Computed values

compound	symmetry	case	theory	electron affinity [eV]
ZrCa<sub>2</sub>O<sub>4</sub>	Pbam	(010) facet, 14.7 Å slab	HSEsol	1.11